formula, space group, case, functional, remark, surface energy [J/m2]
FePdNi(010) slab, "Imm2, No. 44", film 5.3 angstroms in thickness, BLYP, doubtful: it includes the strain energy of another functional's geometry, 1.62